Relaxed structures from a DFT study of Ta substituting for Al at the coincidence interface of RuAl(110) with Ti-terminated TiN(111)

They can include metastable forms and reference structures, such as a clean host or a free molecule. Learned potentials proposed many of the starting structures, and made any amorphous part.

A periodic cell (Al77N63Ru78TaTi84), relaxed in r2SCAN with the first 68 atoms held:
303
Lattice="-2.9827 8.4365 0 -17.8964 -4.2182 0 0.049 0.2962 22.4024" pbc="T T T"
N -12.57 -0.913 18.349
N -15.535 -0.338 18.343
N -14.607 4.693 18.337
N -14.542 -3.151 18.364
N -17.485 -2.55 18.403
N -9.612 -1.518 18.416
N -18.515 0.248 18.357
N -7.617 0.705 18.439
N -10.617 1.309 18.4
N -13.598 1.882 18.378
N -16.556 2.457 18.387
N -19.497 3.048 18.406
N -8.658 3.514 18.415
N -11.647 4.104 18.364
N -3.623 5.074 18.389
N -6.622 5.694 18.447
N -4.571 7.875 18.431
N -4.587 0.071 18.464
N -2.596 2.283 18.455
N -5.631 2.909 18.454
N -9.627 6.313 18.472
Ti -12.896 -2.577 19.523
Ti -15.791 -1.997 19.533
Ti -11.995 2.434 19.497
Ti -0.883 2.808 19.515
Ti -14.958 3.036 19.514
Ti -12.997 5.222 19.54
Ti -4.922 6.165 19.546
Ti -7.98 -0.923 19.558
Ti -10.929 -0.317 19.562
Ti -13.887 0.222 19.587
Ti -2.849 0.608 19.623
Ti -16.855 0.752 19.596
Ti -5.904 1.201 19.615
Ti -8.972 1.828 19.593
Ti -3.946 3.429 19.582
Ti -17.883 3.623 19.553
Ti -7.011 4.033 19.61
Ti -10.038 4.619 19.611
Ti -1.94 5.539 19.564
Ti -7.95 6.827 19.589
Ti -2.895 8.449 19.572
Ru -15.34 4.634 21.64
Ru -18.453 4.808 21.649
Ru -12.335 0.42 21.672
Ru -9.36 0.365 21.673
Ru -15.378 0.53 21.69
Ru -18.414 0.641 21.697
Ru -0.652 0.641 21.748
Ru -12.19 4.625 21.726
Ru -3.452 4.836 21.716
Ru -6.486 0.363 21.788
Ru -9.165 4.659 21.817
Ru -6.302 4.822 21.774
Al -10.859 -1.746 21.929
Al -13.932 -1.593 21.899
Al -17.003 -1.483 21.92
Ru -3.638 0.549 21.852
Al -13.752 2.548 21.922
Al -10.732 2.527 21.921
Al -16.845 2.63 21.941
Al -7.798 2.546 21.99
Al -4.996 2.647 22.024
Al -2.088 2.718 21.974
Al -19.919 2.755 21.967
Al -10.791 6.669 22.092
Al -4.99 6.977 22.1
Al -7.888 6.814 22.215
Al -16.956 -3.948 1.53
Ru -15.449 -1.875 1.525
Ru -12.423 -1.93 1.518
Al -13.909 0.192 1.496
Al -10.908 0.161 1.509
Al -16.936 0.251 1.507
Ru -15.398 2.313 1.539
Al -16.918 4.439 1.491
Al -13.888 4.384 1.504
Al -2.034 4.489 1.542
Ru -9.423 -1.956 1.591
Ru -18.451 -1.836 1.575
Al -7.955 0.18 1.6
Al -2.049 0.272 1.619
Ru -12.384 2.276 1.553
Ru -9.414 2.283 1.598
Ru -6.463 2.316 1.644
Ru -18.427 2.367 1.558
Ru -3.513 2.36 1.631
Al -10.883 4.368 1.597
Al -4.968 4.457 1.62
Ru -3.51 6.604 1.637
Al -5.017 0.223 1.676
Al -7.903 4.409 1.662
Ru -9.44 6.498 1.734
Ru -6.462 6.571 1.739
Al -16.945 -1.881 3.643
Al -13.925 -1.896 3.619
Al -10.914 -1.907 3.648
Ru -18.424 0.235 3.641
Ru -15.426 0.212 3.611
Ru -12.418 0.198 3.619
Ru -18.41 4.449 3.632
Ru -15.411 4.432 3.62
Ru -9.438 0.204 3.671
Ru -6.476 0.212 3.746
Ru -0.517 0.236 3.687
Al -19.896 2.344 3.72
Al -16.917 2.331 3.657
Al -13.919 2.315 3.655
Al -10.924 2.312 3.703
Al -2.013 2.34 3.736
Ru -12.424 4.412 3.659
Ru -9.44 4.422 3.732
Ru -3.49 4.453 3.707
Ru -3.495 0.231 3.752
Al -7.952 2.322 3.76
Al -4.981 2.333 3.778
Ru -6.457 4.44 3.75
Al -10.954 6.531 3.777
Al -7.957 6.546 3.836
Al -4.967 6.557 3.806
Ru -15.433 -1.904 5.723
Ru -12.404 -1.888 5.735
Al -16.932 0.215 5.701
Al -13.928 0.227 5.676
Al -10.919 0.24 5.729
Al -16.911 4.418 5.72
Al -13.917 4.432 5.742
Ru -18.396 -1.909 5.81
Ru -9.464 -1.872 5.833
Al -7.967 0.234 5.829
Al -1.984 0.212 5.833
Ru -18.406 2.314 5.803
Ru -15.43 2.328 5.764
Ru -12.438 2.339 5.775
Ru -9.452 2.355 5.844
Al -19.894 4.418 5.765
Al -4.972 4.434 5.849
Al -1.996 4.421 5.788
Al -10.962 4.453 5.806
Al -4.979 0.224 5.867
Ru -6.473 2.339 5.892
Ru -3.485 2.318 5.878
Al -7.967 4.451 5.851
Ru -6.463 6.549 5.905
Ru -3.475 6.53 5.865
Ru -9.465 6.563 5.896
Ta -13.888 -1.89 7.803
Ru -15.441 0.225 7.784
Ru -12.417 0.292 7.794
Al -13.96 2.345 7.844
Al -16.883 -1.937 7.88
Al -10.919 -1.844 7.918
Ru -18.384 0.161 7.873
Ru -0.46 0.163 7.927
Ru -9.472 0.293 7.913
Al -16.94 2.318 7.893
Al -10.977 2.423 7.917
Ru -18.398 4.393 7.885
Ru -15.402 4.424 7.872
Ru -12.472 4.485 7.916
Ru -3.456 0.203 7.978
Ru -6.478 0.26 7.985
Al -19.877 2.258 7.969
Al -4.971 2.321 8.024
Al -1.952 2.274 7.979
Al -7.994 2.384 8.008
Ru -3.469 4.39 7.952
Ru -9.493 4.5 7.955
Ru -6.487 4.453 7.968
Al -4.952 6.514 8.006
Al -10.976 6.609 8.002
Al -7.973 6.579 8.02
Al -13.947 0.269 9.721
Al -16.872 0.1 9.82
Al -11.02 0.405 9.844
Al -1.924 4.3 9.947
Al -16.846 4.42 9.905
Al -14.03 4.517 9.942
Al -1.85 0.106 9.996
Al -4.921 0.213 10.017
Al -7.992 0.369 9.987
Al -19.766 4.339 9.953
Al -4.996 4.426 9.974
Al -11.099 4.539 9.992
Al -8.078 4.517 9.991
Ru -15.243 -1.907 10.086
Ru -12.35 -1.727 10.143
Ru -15.539 2.247 10.136
Ru -12.663 2.406 10.098
Ru -18.202 -2.014 10.168
Ru -9.491 -1.74 10.246
Ru -18.397 2.229 10.198
Ru -9.633 2.449 10.193
Ru -3.428 6.412 10.22
Ru -6.457 6.528 10.225
Ru -9.499 6.641 10.242
Ru -3.386 2.247 10.267
Ru -6.495 2.423 10.274
Ti -12.952 -2.592 12.317
Ti -16.005 -1.998 12.325
Ti -13.881 0.218 12.334
Ti -11.797 2.434 12.309
Ti -1.048 2.823 12.346
Ti -14.822 3.019 12.307
Ti -17.893 3.622 12.337
Ti -12.863 5.226 12.33
Ti -4.983 6.303 12.321
Ti -7.951 6.833 12.328
Ti -7.924 -1.065 12.353
Ti -10.872 -0.46 12.367
Ti -3.065 0.614 12.384
Ti -16.913 0.882 12.373
Ti -5.959 1.194 12.392
Ti -8.84 1.83 12.379
Ti -3.956 3.43 12.362
Ti -6.88 4.018 12.4
Ti -9.841 4.62 12.419
Ti -2 5.732 12.352
Ti -3.059 8.464 12.407
N -12.208 0.74 13.448
N -11.237 -2.09 13.481
N -14.266 -1.456 13.462
N -17.266 -0.824 13.49
N -9.241 0.134 13.504
N -1.372 1.167 13.515
N -15.213 1.356 13.47
N -18.213 1.977 13.527
N -13.178 3.538 13.502
N -2.341 4.006 13.511
N -16.204 4.139 13.467
N -5.282 4.597 13.527
N -19.242 4.766 13.471
N -8.239 5.172 13.537
N -11.218 5.745 13.517
N -6.284 -0.47 13.567
N -4.313 1.768 13.551
N -7.23 2.362 13.577
N -10.189 2.95 13.551
N -3.323 6.804 13.56
N -6.303 7.392 13.573
Ti -14.586 -3.141 14.651
Ti -17.567 -2.524 14.695
Ti -9.573 -1.548 14.704
Ti -12.572 -0.934 14.68
Ti -15.571 -0.324 14.677
Ti -18.567 0.297 14.704
Ti -7.613 0.676 14.745
Ti -10.568 1.275 14.695
Ti -13.54 1.86 14.658
Ti -2.645 2.295 14.722
Ti -16.532 2.488 14.679
Ti -19.525 3.111 14.711
Ti -11.563 4.092 14.726
Ti -14.565 4.696 14.679
Ti -3.641 5.132 14.718
Ti -6.616 5.709 14.726
Ti -9.576 6.296 14.733
Ti -4.633 7.929 14.75
Ti -4.642 0.084 14.771
Ti -5.607 2.892 14.759
Ti -8.572 3.497 14.766
N -12.905 -2.608 15.911
N -15.884 -2.007 15.927
N -10.92 -0.392 15.937
N -13.901 0.205 15.913
N -16.881 0.805 15.93
N -11.911 2.413 15.936
N -14.894 3.01 15.918
N -17.873 3.621 15.935
N -12.908 5.233 15.939
N -7.933 -0.991 15.981
N -2.972 0.623 15.994
N -5.948 1.224 16.008
N -8.927 1.82 15.98
N -0.978 2.821 15.957
N -3.965 3.43 15.984
N -6.943 4.042 16
N -9.925 4.641 15.982
N -1.971 5.634 15.959
N -4.958 6.248 15.989
N -7.935 6.848 16.006
N -2.965 8.449 15.963
Ti -14.213 -1.467 17.147
Ti -13.265 3.557 17.15
Ti -11.24 -2.058 17.174
Ti -17.206 -0.876 17.17
Ti -6.281 -0.45 17.241
Ti -9.281 0.163 17.215
Ti -12.26 0.758 17.184
Ti -1.291 1.14 17.229
Ti -15.221 1.344 17.191
Ti -18.197 1.921 17.199
Ti -7.271 2.356 17.241
Ti -10.272 2.962 17.191
Ti -2.313 3.94 17.208
Ti -16.23 4.161 17.158
Ti -5.304 4.564 17.237
Ti -19.194 4.758 17.196
Ti -11.267 5.78 17.224
Ti -3.27 6.754 17.215
Ti -6.266 7.377 17.247
Ti -4.268 1.754 17.272
Ti -8.296 5.193 17.259

A periodic cell (Al77N63Ru78TaTi84), relaxed in r2SCAN with the first 68 atoms held:
303
Lattice="-2.9827 8.4365 0 -17.8964 -4.2182 0 0.049 0.2962 22.4024" pbc="T T T"
N -12.57 -0.913 18.349
N -15.535 -0.338 18.343
N -14.607 4.693 18.337
N -14.542 -3.151 18.364
N -17.485 -2.55 18.403
N -9.612 -1.518 18.416
N -18.515 0.248 18.357
N -7.617 0.705 18.439
N -10.617 1.309 18.4
N -13.598 1.882 18.378
N -16.556 2.457 18.387
N -19.497 3.048 18.406
N -8.658 3.514 18.415
N -11.647 4.104 18.364
N -3.623 5.074 18.389
N -6.622 5.694 18.447
N -4.571 7.875 18.431
N -4.587 0.071 18.464
N -2.596 2.283 18.455
N -5.631 2.909 18.454
N -9.627 6.313 18.472
Ti -12.896 -2.577 19.523
Ti -15.791 -1.997 19.533
Ti -11.995 2.434 19.497
Ti -0.883 2.808 19.515
Ti -14.958 3.036 19.514
Ti -12.997 5.222 19.54
Ti -4.922 6.165 19.546
Ti -7.98 -0.923 19.558
Ti -10.929 -0.317 19.562
Ti -13.887 0.222 19.587
Ti -2.849 0.608 19.623
Ti -16.855 0.752 19.596
Ti -5.904 1.201 19.615
Ti -8.972 1.828 19.593
Ti -3.946 3.429 19.582
Ti -17.883 3.623 19.553
Ti -7.011 4.033 19.61
Ti -10.038 4.619 19.611
Ti -1.94 5.539 19.564
Ti -7.95 6.827 19.589
Ti -2.895 8.449 19.572
Ru -15.34 4.634 21.64
Ru -18.453 4.808 21.649
Ru -12.335 0.42 21.672
Ru -9.36 0.365 21.673
Ru -15.378 0.53 21.69
Ru -18.414 0.641 21.697
Ru -0.652 0.641 21.748
Ru -12.19 4.625 21.726
Ru -3.452 4.836 21.716
Ru -6.486 0.363 21.788
Ru -9.165 4.659 21.817
Ru -6.302 4.822 21.774
Al -10.859 -1.746 21.929
Al -13.932 -1.593 21.899
Al -17.003 -1.483 21.92
Ru -3.638 0.549 21.852
Al -13.752 2.548 21.922
Al -10.732 2.527 21.921
Al -16.845 2.63 21.941
Al -7.798 2.546 21.99
Al -4.996 2.647 22.024
Al -2.088 2.718 21.974
Al -19.919 2.755 21.967
Al -10.791 6.669 22.092
Al -4.99 6.977 22.1
Al -7.888 6.814 22.215
Al -16.954 -3.949 1.531
Ru -15.448 -1.878 1.532
Ru -12.426 -1.934 1.524
Al -16.935 0.249 1.504
Al -13.914 0.189 1.484
Al -10.909 0.158 1.502
Ru -15.399 2.311 1.54
Al -16.918 4.437 1.487
Al -13.889 4.383 1.502
Al -2.031 4.487 1.54
Ru -9.43 -1.961 1.599
Ru -18.443 -1.837 1.585
Al -7.957 0.177 1.597
Al -2.042 0.272 1.616
Ru -12.386 2.274 1.553
Ru -9.416 2.281 1.596
Ru -6.464 2.315 1.642
Ru -18.426 2.365 1.559
Ru -3.51 2.359 1.63
Al -10.885 4.368 1.597
Al -4.968 4.455 1.621
Ru -3.508 6.603 1.637
Al -5.016 0.222 1.67
Al -7.903 4.407 1.661
Ru -9.441 6.496 1.731
Ru -6.459 6.569 1.737
Al -13.928 -1.901 3.64
Ru -18.418 0.23 3.642
Ru -15.424 0.213 3.604
Ru -12.429 0.199 3.6
Ru -18.405 4.443 3.63
Ru -15.415 4.422 3.616
Al -16.92 -1.886 3.677
Al -10.941 -1.91 3.676
Ru -9.446 0.198 3.661
Ru -6.474 0.21 3.733
Ru -3.486 0.23 3.739
Ru -0.509 0.236 3.691
Al -19.893 2.341 3.72
Al -16.918 2.327 3.658
Al -13.92 2.313 3.655
Al -10.928 2.312 3.7
Al -2.007 2.337 3.737
Ru -12.431 4.411 3.662
Ru -9.443 4.419 3.729
Ru -6.456 4.437 3.748
Ru -3.485 4.451 3.704
Al -7.953 2.318 3.757
Al -4.978 2.332 3.773
Al -10.955 6.529 3.775
Al -7.955 6.543 3.831
Al -4.962 6.555 3.806
Al -16.922 0.202 5.702
Al -13.928 0.216 5.673
Al -10.956 0.228 5.697
Al -16.909 4.426 5.73
Al -13.934 4.441 5.747
Ru -18.393 -1.915 5.818
Ru -15.411 -1.907 5.758
Ru -12.434 -1.89 5.758
Ru -9.465 -1.87 5.829
Al -7.968 0.231 5.796
Al -4.957 0.222 5.831
Al -1.985 0.207 5.833
Ru -18.398 2.307 5.801
Ru -15.432 2.32 5.757
Ru -12.449 2.343 5.773
Ru -9.461 2.346 5.84
Al -19.877 4.422 5.77
Al -10.963 4.45 5.804
Al -4.965 4.43 5.846
Al -1.989 4.418 5.786
Al -7.97 4.45 5.85
Ru -6.469 2.33 5.888
Ru -3.476 2.317 5.872
Ru -6.46 6.544 5.9
Ru -3.464 6.53 5.864
Ru -9.464 6.566 5.892
Al -13.885 -1.899 7.833
Ru -15.425 0.186 7.771
Ru -12.437 0.263 7.774
Al -13.986 2.345 7.846
Al -16.858 -1.952 7.888
Al -10.959 -1.867 7.891
Ru -18.378 0.153 7.873
Ru -0.462 0.161 7.924
Ru -9.49 0.288 7.871
Al -16.921 2.298 7.889
Al -11.01 2.404 7.906
Ru -18.375 4.4 7.878
Ru -15.43 4.438 7.864
Ru -3.452 4.4 7.945
Ru -12.483 4.475 7.913
Ru -3.471 0.196 7.979
Ru -6.47 0.258 7.954
Al -19.851 2.275 7.968
Al -4.951 2.333 8.007
Al -1.954 2.267 7.978
Al -7.999 2.411 7.967
Ru -9.504 4.485 7.961
Ru -6.474 4.45 7.966
Al -4.95 6.517 8.002
Al -10.984 6.578 7.972
Al -7.973 6.556 8.013
Al -13.945 0.237 9.694
Al -16.848 0.069 9.815
Al -11.044 0.392 9.823
Al -19.746 4.337 9.939
Al -1.92 4.296 9.947
Al -16.843 4.401 9.89
Al -14.056 4.485 9.929
Al -1.856 0.101 9.992
Al -4.923 0.199 10.03
Ta -7.998 0.336 9.983
Al -4.964 4.443 9.968
Al -11.121 4.527 9.996
Al -8.066 4.496 9.982
Ru -15.212 -1.935 10.061
Ru -12.361 -1.748 10.12
Ru -15.536 2.224 10.139
Ru -12.667 2.39 10.095
Ru -18.206 -2.027 10.165
Ru -9.521 -1.78 10.187
Ru -18.384 2.214 10.2
Ru -9.638 2.444 10.172
Ru -6.482 2.44 10.241
Ru -3.417 6.423 10.214
Ru -6.46 6.516 10.224
Ru -9.503 6.602 10.224
Ru -3.395 2.245 10.264
Ti -12.946 -2.584 12.295
Ti -16.006 -1.99 12.29
Ti -13.885 0.225 12.32
Ti -11.792 2.431 12.305
Ti -1.045 2.826 12.343
Ti -14.827 3.018 12.306
Ti -17.891 3.627 12.331
Ti -12.858 5.219 12.335
Ti -4.985 6.306 12.32
Ti -7.951 6.831 12.339
Ti -7.914 -1.057 12.428
Ti -10.855 -0.458 12.355
Ti -3.066 0.618 12.381
Ti -16.916 0.891 12.367
Ti -5.969 1.198 12.391
Ti -8.842 1.828 12.409
Ti -3.958 3.431 12.365
Ti -6.88 4.026 12.403
Ti -9.847 4.621 12.426
Ti -2.001 5.735 12.351
Ti -3.059 8.466 12.398
N -14.266 -1.453 13.447
N -12.208 0.736 13.441
N -11.236 -2.087 13.475
N -17.266 -0.82 13.483
N -9.236 0.135 13.524
N -1.371 1.17 13.511
N -15.213 1.358 13.467
N -18.215 1.981 13.525
N -13.179 3.534 13.499
N -2.341 4.009 13.507
N -16.205 4.146 13.458
N -5.282 4.599 13.528
N -19.241 4.772 13.459
N -8.239 5.173 13.542
N -11.222 5.737 13.525
N -6.282 -0.466 13.576
N -4.313 1.768 13.553
N -7.231 2.362 13.58
N -10.191 2.951 13.559
N -3.323 6.808 13.558
N -6.304 7.395 13.573
Ti -14.586 -3.135 14.641
Ti -17.564 -2.521 14.686
Ti -9.578 -1.55 14.715
Ti -12.573 -0.933 14.67
Ti -15.572 -0.323 14.667
Ti -18.568 0.301 14.701
Ti -10.571 1.272 14.7
Ti -13.541 1.861 14.655
Ti -2.643 2.298 14.722
Ti -16.533 2.489 14.677
Ti -19.525 3.115 14.706
Ti -11.562 4.096 14.73
Ti -14.57 4.697 14.674
Ti -3.64 5.134 14.717
Ti -6.614 5.71 14.727
Ti -9.576 6.288 14.744
Ti -4.632 7.932 14.747
Ti -4.643 0.085 14.772
Ti -7.613 0.678 14.768
Ti -5.606 2.895 14.76
Ti -8.569 3.501 14.771
N -12.907 -2.607 15.907
N -15.883 -2.005 15.921
N -10.923 -0.393 15.938
N -13.902 0.205 15.908
N -16.88 0.806 15.926
N -11.914 2.409 15.936
N -14.894 3.012 15.915
N -17.873 3.625 15.931
N -12.911 5.231 15.941
N -7.932 -0.992 15.991
N -2.97 0.624 15.994
N -5.945 1.227 16.013
N -8.93 1.823 15.986
N -0.976 2.823 15.955
N -3.963 3.431 15.983
N -6.942 4.043 16.002
N -9.926 4.639 15.989
N -1.97 5.637 15.957
N -4.956 6.25 15.988
N -7.933 6.85 16.009
N -2.964 8.452 15.96
Ti -14.214 -1.467 17.144
Ti -11.242 -2.058 17.172
Ti -17.206 -0.876 17.167
Ti -6.28 -0.45 17.245
Ti -9.281 0.164 17.22
Ti -12.262 0.757 17.184
Ti -1.29 1.14 17.228
Ti -15.222 1.345 17.189
Ti -18.197 1.922 17.198
Ti -7.27 2.356 17.244
Ti -10.272 2.962 17.193
Ti -13.267 3.556 17.15
Ti -2.312 3.941 17.208
Ti -16.231 4.161 17.155
Ti -5.303 4.565 17.237
Ti -19.194 4.759 17.193
Ti -11.268 5.781 17.229
Ti -3.269 6.755 17.213
Ti -6.264 7.378 17.248
Ti -4.267 1.754 17.272
Ti -8.295 5.193 17.259

A periodic cell (Al77N63Ru78TaTi84), relaxed in r2SCAN with the first 68 atoms held:
303
Lattice="-2.9827 8.4365 0 -17.8964 -4.2182 0 0.049 0.2962 22.4024" pbc="T T T"
N -12.57 -0.913 18.349
N -15.535 -0.338 18.343
N -14.607 4.693 18.337
N -14.542 -3.151 18.364
N -17.485 -2.55 18.403
N -9.612 -1.518 18.416
N -18.515 0.248 18.357
N -7.617 0.705 18.439
N -10.617 1.309 18.4
N -13.598 1.882 18.378
N -16.556 2.457 18.387
N -19.497 3.048 18.406
N -8.658 3.514 18.415
N -11.647 4.104 18.364
N -3.623 5.074 18.389
N -6.622 5.694 18.447
N -4.571 7.875 18.431
N -4.587 0.071 18.464
N -2.596 2.283 18.455
N -5.631 2.909 18.454
N -9.627 6.313 18.472
Ti -12.896 -2.577 19.523
Ti -15.791 -1.997 19.533
Ti -11.995 2.434 19.497
Ti -0.883 2.808 19.515
Ti -14.958 3.036 19.514
Ti -12.997 5.222 19.54
Ti -4.922 6.165 19.546
Ti -7.98 -0.923 19.558
Ti -10.929 -0.317 19.562
Ti -13.887 0.222 19.587
Ti -2.849 0.608 19.623
Ti -16.855 0.752 19.596
Ti -5.904 1.201 19.615
Ti -8.972 1.828 19.593
Ti -3.946 3.429 19.582
Ti -17.883 3.623 19.553
Ti -7.011 4.033 19.61
Ti -10.038 4.619 19.611
Ti -1.94 5.539 19.564
Ti -7.95 6.827 19.589
Ti -2.895 8.449 19.572
Ru -15.34 4.634 21.64
Ru -18.453 4.808 21.649
Ru -12.335 0.42 21.672
Ru -9.36 0.365 21.673
Ru -15.378 0.53 21.69
Ru -18.414 0.641 21.697
Ru -0.652 0.641 21.748
Ru -12.19 4.625 21.726
Ru -3.452 4.836 21.716
Ru -6.486 0.363 21.788
Ru -9.165 4.659 21.817
Ru -6.302 4.822 21.774
Al -10.859 -1.746 21.929
Al -13.932 -1.593 21.899
Al -17.003 -1.483 21.92
Ru -3.638 0.549 21.852
Al -13.752 2.548 21.922
Al -10.732 2.527 21.921
Al -16.845 2.63 21.941
Al -7.798 2.546 21.99
Al -4.996 2.647 22.024
Al -2.088 2.718 21.974
Al -19.919 2.755 21.967
Al -10.791 6.669 22.092
Al -4.99 6.977 22.1
Al -7.888 6.814 22.215
Al -16.951 -3.955 1.533
Ru -15.441 -1.882 1.524
Ru -12.423 -1.937 1.526
Al -16.935 0.243 1.507
Al -13.907 0.186 1.49
Al -10.907 0.154 1.508
Ru -15.398 2.306 1.54
Al -16.914 4.432 1.487
Al -13.889 4.378 1.503
Al -2.03 4.481 1.547
Ru -9.43 -1.966 1.601
Ru -18.441 -1.844 1.579
Al -7.959 0.171 1.598
Al -2.045 0.266 1.626
Ru -12.384 2.27 1.554
Ru -9.416 2.275 1.598
Ru -6.468 2.309 1.636
Ru -18.424 2.359 1.56
Ru -3.512 2.352 1.625
Al -10.884 4.363 1.597
Al -4.966 4.451 1.623
Ru -3.507 6.596 1.637
Al -5.018 0.216 1.674
Al -7.904 4.404 1.662
Ru -9.441 6.49 1.733
Ru -6.46 6.564 1.738
Al -16.896 -1.895 3.648
Al -13.923 -1.909 3.642
Ru -18.416 0.214 3.65
Ru -15.417 0.207 3.603
Ru -12.418 0.19 3.612
Ru -18.398 4.43 3.629
Ru -15.412 4.413 3.618
Al -10.936 -1.92 3.681
Ru -9.443 0.189 3.672
Ru -6.482 0.196 3.74
Ru -0.503 0.228 3.692
Al -19.892 2.329 3.722
Al -16.915 2.315 3.66
Al -13.915 2.303 3.655
Al -10.924 2.301 3.703
Al -5.003 2.32 3.746
Al -2.007 2.326 3.718
Ru -12.429 4.4 3.662
Ru -9.442 4.408 3.732
Ru -6.458 4.43 3.749
Ru -3.488 4.435 3.714
Ru -3.497 0.223 3.752
Al -7.954 2.309 3.758
Al -10.956 6.517 3.776
Al -7.957 6.534 3.835
Al -4.962 6.545 3.806
Al -16.908 0.193 5.702
Al -13.928 0.2 5.675
Al -10.929 0.217 5.728
Al -16.904 4.413 5.736
Al -13.93 4.427 5.747
Ru -18.369 -1.933 5.787
Ru -15.41 -1.922 5.756
Ru -12.423 -1.901 5.763
Ru -9.459 -1.89 5.835
Al -7.964 0.22 5.826
Al -1.98 0.182 5.821
Ru -18.391 2.286 5.807
Ru -15.423 2.308 5.757
Ru -12.443 2.326 5.775
Ru -9.457 2.335 5.843
Ru -3.503 2.3 5.843
Al -19.859 4.396 5.768
Al -10.961 4.434 5.802
Al -1.987 4.405 5.797
Al -4.995 0.202 5.858
Ru -6.471 2.324 5.888
Al -7.968 4.434 5.854
Al -4.977 4.427 5.854
Ru -9.472 6.543 5.893
Ru -6.468 6.538 5.905
Ru -3.465 6.513 5.873
Al -13.881 -1.917 7.834
Ru -15.421 0.17 7.776
Ru -12.442 0.243 7.773
Al -13.978 2.333 7.847
Al -16.84 -1.97 7.892
Al -10.939 -1.87 7.907
Ru -0.44 0.121 7.934
Ru -18.346 0.161 7.898
Ru -9.47 0.265 7.904
Al -16.891 2.308 7.889
Ta -1.957 2.254 7.94
Al -11.002 2.369 7.909
Ru -18.371 4.382 7.887
Ru -15.412 4.434 7.867
Ru -12.467 4.461 7.909
Ru -6.477 0.238 7.986
Ru -3.482 0.159 7.985
Al -19.83 2.246 7.973
Al -4.983 2.314 8.018
Al -7.998 2.359 8.005
Ru -6.49 4.434 7.975
Ru -3.475 4.408 7.969
Ru -9.507 4.459 7.956
Al -8.001 6.53 8.02
Al -4.971 6.504 8.008
Al -10.976 6.582 8.001
Al -13.938 0.213 9.697
Al -16.811 0.052 9.842
Al -11.04 0.362 9.814
Al -16.826 4.382 9.894
Al -14.024 4.488 9.922
Al -1.849 0.08 10.014
Al -4.94 0.195 10.032
Al -7.994 0.349 9.982
Al -19.733 4.308 9.962
Al -1.918 4.294 9.981
Al -5.013 4.416 9.99
Al -11.107 4.506 9.995
Al -8.089 4.485 9.993
Ru -15.201 -1.963 10.069
Ru -12.356 -1.768 10.123
Ru -15.518 2.214 10.143
Ru -12.666 2.37 10.094
Ru -18.181 -2.041 10.181
Ru -9.487 -1.762 10.24
Ru -18.368 2.192 10.196
Ru -9.651 2.407 10.185
Ru -3.424 6.395 10.214
Ru -6.469 6.514 10.225
Ru -9.506 6.612 10.245
Ru -3.419 2.238 10.273
Ru -6.501 2.406 10.276
Ti -12.953 -2.579 12.301
Ti -16.002 -1.984 12.302
Ti -13.891 0.235 12.324
Ti -11.798 2.439 12.303
Ti -14.827 3.027 12.307
Ti -17.895 3.636 12.339
Ti -12.867 5.231 12.321
Ti -4.981 6.31 12.321
Ti -7.951 6.833 12.332
Ti -7.924 -1.063 12.353
Ti -10.875 -0.452 12.356
Ti -3.062 0.618 12.391
Ti -16.918 0.896 12.375
Ti -5.955 1.2 12.402
Ti -8.836 1.836 12.374
Ti -1.043 2.835 12.362
Ti -3.951 3.445 12.376
Ti -6.879 4.023 12.405
Ti -9.843 4.623 12.417
Ti -2 5.744 12.355
Ti -3.062 8.474 12.41
N -12.211 0.745 13.441
N -16.26 -3.658 13.467
N -11.238 -2.082 13.475
N -14.269 -1.447 13.454
N -17.266 -0.815 13.491
N -9.242 0.139 13.497
N -1.371 1.175 13.521
N -15.216 1.366 13.47
N -18.214 1.987 13.53
N -10.189 2.953 13.549
N -13.179 3.543 13.497
N -2.338 4.015 13.517
N -16.208 4.151 13.46
N -5.282 4.603 13.532
N -8.239 5.175 13.539
N -11.22 5.748 13.515
N -6.284 -0.467 13.567
N -4.311 1.775 13.556
N -7.229 2.365 13.58
N -3.324 6.813 13.562
N -6.304 7.394 13.575
Ti -14.586 -3.132 14.646
Ti -17.564 -2.517 14.693
Ti -9.574 -1.543 14.7
Ti -12.574 -0.927 14.673
Ti -15.574 -0.317 14.67
Ti -18.569 0.307 14.707
Ti -7.614 0.678 14.744
Ti -10.568 1.277 14.69
Ti -13.541 1.865 14.656
Ti -2.645 2.298 14.728
Ti -16.533 2.496 14.68
Ti -19.526 3.119 14.71
Ti -11.566 4.095 14.724
Ti -14.567 4.703 14.673
Ti -3.639 5.139 14.719
Ti -6.616 5.713 14.728
Ti -9.577 6.298 14.733
Ti -4.642 0.086 14.773
Ti -5.607 2.895 14.763
Ti -8.572 3.5 14.766
Ti -4.633 7.935 14.752
N -12.905 -2.603 15.908
N -15.883 -2.001 15.924
N -10.922 -0.389 15.934
N -13.902 0.209 15.91
N -16.879 0.81 15.93
N -11.912 2.415 15.933
N -14.894 3.016 15.916
N -17.874 3.628 15.934
N -12.909 5.237 15.936
N -7.934 -0.989 15.98
N -2.972 0.625 15.996
N -5.949 1.226 16.009
N -8.929 1.821 15.978
N -0.977 2.825 15.959
N -3.964 3.433 15.985
N -6.944 4.043 16.001
N -9.926 4.643 15.981
N -1.971 5.641 15.961
N -4.958 6.251 15.99
N -7.936 6.85 16.007
N -2.965 8.453 15.964
Ti -14.213 -1.464 17.145
Ti -13.266 3.558 17.149
Ti -11.241 -2.056 17.171
Ti -17.205 -0.874 17.17
Ti -6.282 -0.45 17.241
Ti -9.281 0.165 17.214
Ti -12.26 0.76 17.183
Ti -1.291 1.141 17.23
Ti -15.221 1.346 17.19
Ti -18.197 1.923 17.2
Ti -7.272 2.356 17.242
Ti -10.272 2.963 17.19
Ti -2.313 3.942 17.21
Ti -16.23 4.163 17.156
Ti -5.304 4.565 17.239
Ti -19.193 4.76 17.195
Ti -11.268 5.781 17.224
Ti -3.27 6.755 17.215
Ti -6.266 7.378 17.248
Ti -4.268 1.754 17.274
Ti -8.296 5.194 17.259
